Simulation summary

With ωB97M-V/SMD//B3LYP-D4, we obtain for the intermediate in the aqueous cleavage of the Ge-Ge bond of GeH(OH)2-GeH3 (a cluster model of germanium) by F⁻ with NH4⁺ (3 further explicit waters, etchant at 1 mol/L, its parts already together, direct path with no adduct; at this point: with the bond broken and a new group on the center) an intrinsic atomic orbital partial charge on the central germanium atom of 1.55 e, an IAO atomic charge on the departing Ge atom of -0.38 e and a Wiberg bond order of the new Ge–F bond of 0.61.